GaAgMg₂SeS₃ (Cm, #8) by GW (G0W0@HSE06) → theoretical band gap 3.63 eV
V₄O₉ (Pnma, #62), +1% [010] uniaxial strain by HSE06 (remark: doubtful) → theoretical band gap 0.75 eV
InBN₂ (R3m, #160) by PBEsol → theoretical band gap 0.82 eV
Al₂In₂Li₄Se₃S₅ (P1, #1), ε_biax = +0.5% in the (100) plane by HSE06 → theoretical band gap 3.61 eV
MgPb2SnS4 (C2/m) by HSE06 → theoretical band gap 0.76 eV
Ta4Ga3Al (Pmm2) by HSE06 → theoretical band gap 0.00 eV
AlIn₄AsSb₄ (R3m, #160) by rMS-RPBEl → theoretical band gap 0.00 eV
NiCo (R-3m, #166), under 9 GPa pressure by PBEsol+DMFT → theoretical band gap 0.00 eV
MgS (P4₂/mnm, #136) by HSE06 → theoretical band gap 4.51 eV
SrS₃ (Aea2, #41), biaxially strained by +2.4% in the (001) plane, cell otherwise fixed by r2SCAN → theoretical band gap 1.38 eV
NiPO₄ (I4₁md, #109) by PBEsol → theoretical band gap 0.24 eV
C₂₀H₂₈I₂O₄ (P2₁/c, #14) by rVV10 → theoretical band gap 3.45 eV